Computed values

Calculations on triclinic In3Mg3SiGe in P1 (periodic 2/2 multilayer) with DFT (PBE) yield a mean distance from Ge to its 9 nearest neighbours of 2.958 Å.